Calculated properties

With ωB97X-D3(BJ), we obtain for the gas-phase protolysis YCp3 + HI → YCp2I + CpH a Y-I distance (new bond in the first product) of 2.84 Å, a Y-I Mayer bond order (new bond in the first product) of 0.93, a Hirshfeld charge on the Y in the first product of 0.55 e, a H-C distance (new bond in the second product) of 1.11 Å and a H-C Mayer bond order (new bond in the second product) of 0.92.